Computed values

With GGA-PBEsol, we obtain for intermetallic Mn2Sn (P4/nmm, tetragonal) (remark: doubtful) a ΔEf of 0.1 eV/atom.